First-principles data

Calculations on Fr2RbCmCl6 (space group Fm-3m) with r2SCAN+rVV10 yield an other spins edge below the valence band top of 0.69 eV and an other spins edge above the conduction band bottom of 0.51 eV. With r2SCAN+rVV10, we obtain for vacancy-ordered double perovskite Cl6Cs2Nb an other spins edge below the valence band top of 2.49 eV and an other spins edge above the conduction band bottom of 0.44 eV.